Calculated properties

indium gallium zinc oxide(11-20) slab in R3m, #160, 8.2 Å film | DFT (LDA) | VBM depth below vacuum: 6.34 eV